monoclinic ZrO2 [P21/c], Ga on Zr's site next to Ta on Zr's site, charge -1, spin 1/2, about C1 symmetry, nucleus: Ta with 7 O at 2.02 to 2.22 Å, part of the defect and with the most spin
functional: HSE06 hybrid DFT
remark: transition-metal guests' couplings missed their lab check; much of the isotropic part may be the PAW potential's error; the PAW potential made test molecules' isotropic parts too large; the orbital term is left out, and may be large; the isotropic part lacks core polarization; in a test radical the isotropic part was over 25% off the all-electron value
isotropic part a_iso of the ¹⁸¹Ta hyperfine tensor: -408 MHz

monoclinic HfO2 [P21/c], Sr on Hf's site next to Ta on Hf's site, charge 0, spin 1/2, about C1 symmetry, nucleus: Ta with 7 O at 1.86 to 2.23 Å, part of the defect, 3.87 Å from the atom with the most spin
functional: DD-PBE0 on HSE06 geometries
remark: transition-metal guests' couplings missed their lab check; the PAW potential made test molecules' isotropic parts too large; the isotropic part lacks core polarization
isotropic part a_iso of the ¹⁸¹Ta hyperfine tensor: -0.31 MHz